First-principles data

CaScNi2As2 (P-3m1) (on the lattice of CaYNi2As2) was studied in DFT-HSE06, where its density of states within about 0.2 eV of the Fermi energy equals 0.214 states/eV per atom.
γ-TiAl was studied in DFT-r2SCAN, where its density of states within about 0.2 eV of the Fermi energy equals 0.786 states/eV per atom, its average Fermi velocity equals 4.117 10⁵ m/s, its Hill shear modulus equals 77.93 GPa, its VRH Young's modulus equals 192.7 GPa, its C11 equals 213.7 GPa and its C12 equals 62.67 GPa. When TiAl (γ, P4/mmm) is measured, the shear modulus is 70.1 GPa and the Young's modulus is 175 GPa.
ZrTiSb (P4/nmm, no. 129) was studied in r2SCAN+D3(BJ)-ATM, where its density of states within about 0.2 eV of the Fermi energy equals 0.640 states/eV per atom.
BaAsF (Cmcm, no. 63) (+1% equibiaxial strain in (001)) was studied in DFT-HSE06 (remark: doubtful), where its density of states within about 0.2 eV of the Fermi energy equals 0.161 states/eV per atom.
AuAg₄In (P3m1, no. 156) was studied in OFR2 (remark: doubtful), where its density of states within about 0.2 eV of the Fermi energy equals 0.261 states/eV per atom.
Within DFT-PBEsol, HfTa2N (P4/nmm) is found to have a density of states within about 0.2 eV of the Fermi energy of 0.631 states/eV per atom, a Hill shear modulus of 81.72 GPa, a VRH Young's modulus of 219.0 GPa, a C11 of 295.8 GPa, a C12 of 197.6 GPa and a C13 of 176.7 GPa.
Within DFT-PBEsol, Ca₂Pd₄SiGeBi₂ (Amm2, no. 38) is found to have a density of states within about 0.2 eV of the Fermi energy of 0.481 states/eV per atom.
Within DFT-r2SCAN, ZrMoS2Te2 (P-6m2) is found to have a density of states within about 0.2 eV of the Fermi energy of 0.531 states/eV per atom and a maximum spin magnetic moment on a single atom of 0.000 μ_B.
Y₂Pt₂Te (P6̄m2, no. 187) (in the Y₂Ni₂Te lattice) was studied in DFT-HSE06, where its density of states within about 0.2 eV of the Fermi energy equals 0.399 states/eV per atom.
TaIr₃ (P6₃/mmc, no. 194) was studied in DFT (LDA), where its density of states within about 0.2 eV of the Fermi energy equals 0.367 states/eV per atom.
TiMo2Mn (F-43m) was studied in DFT-r2SCAN, where its density of states within about 0.2 eV of the Fermi energy equals 0.749 states/eV per atom and its average Fermi velocity equals 3.963 10⁵ m/s.
Within WC, Hg₂AlBiO₆ (R3, no. 146) is found to have a density of states within about 0.2 eV of the Fermi energy of 0.413 states/eV per atom.